DFT-r2SCAN run on ZnScSe2 (P4/mmm), lattice parameters set to MgScSe2 values finished: ab-plane electron-phonon resistivity at 300 K = 25.72 uOhm cm, phonon-limited resistivity along the c axis at 300 K = 32.54 uOhm cm, electron-phonon coupling constant λ = 0.464, electron mean free path (EMFP) at 300 K = 5.636 nm
DFT-r2SCAN run on Zr2CSb (P63/mmc) finished: ab-plane electron-phonon resistivity at 300 K = 24.95 uOhm cm, phonon-limited resistivity along the c axis at 300 K = 35.00 uOhm cm, electron-phonon coupling constant λ = 0.588, electron mean free path (EMFP) at 300 K = 5.021 nm
DFT-r2SCAN run on Zr3C2 (R-3c) finished: ab-plane electron-phonon resistivity at 300 K = 55.14 uOhm cm, phonon-limited resistivity along the c axis at 300 K = 77.32 uOhm cm, electron-phonon coupling constant λ = 0.474, electron mean free path (EMFP) at 300 K = 3.387 nm
DFT-r2SCAN run on PtPd3 (I4/mmm) finished: ab-plane electron-phonon resistivity at 300 K = 12.67 uOhm cm, phonon-limited resistivity along the c axis at 300 K = 14.91 uOhm cm, electron-phonon coupling constant λ = 0.473, electron mean free path (EMFP) at 300 K = 5.465 nm
DFT-PBEsol run on bcc Na, -0.75% biaxial strain parallel to (111) finished: ab-plane electron-phonon resistivity at 300 K = 3.549 uOhm cm, phonon-limited resistivity along the c axis at 300 K = 3.659 uOhm cm, electron-phonon coupling constant λ = 0.193, electron mean free path (EMFP) at 300 K = 38.71 nm; vs experiment: unstrained Na (Im-3m): resistivity = 4.76 μΩ cm (298 K), electron–phonon coupling constant = 0.16 (empirical, from tunnelling, Tc and specific heat); unstrained Na (bcc, Im-3m): resistivity = 4.76 μΩ cm
DFT-r2SCAN run on AgCd (P4/mmm) finished: ab-plane electron-phonon resistivity at 300 K = 4.007 uOhm cm, phonon-limited resistivity along the c axis at 300 K = 4.238 uOhm cm, electron-phonon coupling constant λ = 0.291, electron mean free path (EMFP) at 300 K = 22.93 nm; vs experiment: AgCd (Pm-3m): resistivity = 6.6 μΩ cm (298 K)
DFT-PBEsol run on YCdSi (P-62m) finished: ab-plane electron-phonon resistivity at 300 K = 90.55 uOhm cm, phonon-limited resistivity along the c axis at 300 K = 75.70 uOhm cm, electron-phonon coupling constant λ = 0.676, electron mean free path (EMFP) at 300 K = 2.473 nm
DFT-PBEsol run on MgSn3 (I4/mmm) finished: ab-plane electron-phonon resistivity at 300 K = 20.06 uOhm cm, phonon-limited resistivity along the c axis at 300 K = 16.70 uOhm cm, electron-phonon coupling constant λ = 1.286, electron mean free path (EMFP) at 300 K = 4.780 nm
DFT-PBEsol run on MgZnIn (P-62m), on the lattice of MgZnAl finished: ab-plane electron-phonon resistivity at 300 K = 9.148 uOhm cm, phonon-limited resistivity along the c axis at 300 K = 7.955 uOhm cm, electron-phonon coupling constant λ = 0.390, electron mean free path (EMFP) at 300 K = 12.86 nm
DFT-PBEsol run on Zn5AuCu2 (I4/mmm) (remark: doubtful) finished: ab-plane electron-phonon resistivity at 300 K = 5.320 uOhm cm, electron-phonon coupling constant λ = 0.335, electron mean free path (EMFP) at 300 K = 17.02 nm
DFT-r2SCAN run on BaPdAgZn (R3m) finished: ab-plane electron-phonon resistivity at 300 K = 12.15 uOhm cm, phonon-limited resistivity along the c axis at 300 K = 56.27 uOhm cm, electron-phonon coupling constant λ = 0.255, electron mean free path (EMFP) at 300 K = 12.07 nm
DFT-r2SCAN run on HfTiNS (R3m) finished: ab-plane electron-phonon resistivity at 300 K = 40.18 uOhm cm, phonon-limited resistivity along the c axis at 300 K = 36.34 uOhm cm, electron-phonon coupling constant λ = 0.874, electron mean free path (EMFP) at 300 K = 2.608 nm
DFT-r2SCAN run on Sc3NiGa3Ge2 (P-62m) finished: ab-plane electron-phonon resistivity at 300 K = 38.68 uOhm cm, phonon-limited resistivity along the c axis at 300 K = 53.63 uOhm cm, electron-phonon coupling constant λ = 0.450, electron mean free path (EMFP) at 300 K = 5.108 nm
DFT-PBEsol run on Cd2InN (R-3m), lattice parameters set to Mg2InN values finished: ab-plane electron-phonon resistivity at 300 K = 38.32 uOhm cm, phonon-limited resistivity along the c axis at 300 K = 103.0 uOhm cm, electron-phonon coupling constant λ = 1.174, electron mean free path (EMFP) at 300 K = 4.711 nm
DFT-r2SCAN run on LaPdGaSn (R3m), lattice parameters set to LaPdGaAl values finished: ab-plane electron-phonon resistivity at 300 K = 23.76 uOhm cm, phonon-limited resistivity along the c axis at 300 K = 43.38 uOhm cm, electron-phonon coupling constant λ = 0.446, electron mean free path (EMFP) at 300 K = 5.932 nm
DFT-r2SCAN run on TaV3Zn2C2 (P3m1) (remark: doubtful) finished: ab-plane electron-phonon resistivity at 300 K = 109.3 uOhm cm, phonon-limited resistivity along the c axis at 300 K = 131.7 uOhm cm, electron-phonon coupling constant λ = 0.663, electron mean free path (EMFP) at 300 K = 4.095 nm
DFT-PBEsol run on Hf4AsGaN2 (P-6m2), lattice parameters set to Hf4AuGaN2 values finished: ab-plane electron-phonon resistivity at 300 K = 34.37 uOhm cm, phonon-limited resistivity along the c axis at 300 K = 66.12 uOhm cm, electron-phonon coupling constant λ = 0.457, electron mean free path (EMFP) at 300 K = 5.072 nm
DFT-r2SCAN run on Zn2ScSn (P4/mmm) finished: ab-plane electron-phonon resistivity at 300 K = 10.15 uOhm cm, phonon-limited resistivity along the c axis at 300 K = 11.62 uOhm cm, electron-phonon coupling constant λ = 0.271, electron mean free path (EMFP) at 300 K = 14.53 nm
DFT-PBEsol run on ordered Mg0.5Cd0.5 (P4/mmm), lattice parameters set to PdCd values finished: ab-plane electron-phonon resistivity at 300 K = 3.244 uOhm cm, phonon-limited resistivity along the c axis at 300 K = 3.035 uOhm cm, electron-phonon coupling constant λ = 0.208, electron mean free path (EMFP) at 300 K = 28.68 nm
DFT-PBEsol run on TaHfMoRh (P4mm), lattice parameters set to TaNbMoRh values finished: ab-plane electron-phonon resistivity at 300 K = 13.73 uOhm cm, phonon-limited resistivity along the c axis at 300 K = 24.50 uOhm cm, electron-phonon coupling constant λ = 0.209, electron mean free path (EMFP) at 300 K = 14.80 nm
DFT-r2SCAN run on Ca2Pd3Cu (R-3m), lattice parameters set to Ca2Pd3Ag values finished: ab-plane electron-phonon resistivity at 300 K = 13.42 uOhm cm, phonon-limited resistivity along the c axis at 300 K = 9.493 uOhm cm, electron-phonon coupling constant λ = 0.172, electron mean free path (EMFP) at 300 K = 15.04 nm
DFT-PBEsol run on Mo2GaC MAX phase (P6_3/mmc) finished: ab-plane electron-phonon resistivity at 300 K = 20.68 uOhm cm, phonon-limited resistivity along the c axis at 300 K = 57.32 uOhm cm, electron-phonon coupling constant λ = 0.722, electron mean free path (EMFP) at 300 K = 3.756 nm
DFT-r2SCAN run on Sc2SiTe (R3m) (remark: doubtful) finished: ab-plane electron-phonon resistivity at 300 K = 36.45 uOhm cm, phonon-limited resistivity along the c axis at 300 K = 33.38 uOhm cm, electron-phonon coupling constant λ = 0.124, electron mean free path (EMFP) at 300 K = 17.44 nm
DFT-r2SCAN run on YScHf (I4mm) (remark: doubtful) finished: ab-plane electron-phonon resistivity at 300 K = 117.7 uOhm cm, phonon-limited resistivity along the c axis at 300 K = 266.9 uOhm cm, electron-phonon coupling constant λ = 1.463, electron mean free path (EMFP) at 300 K = 1.322 nm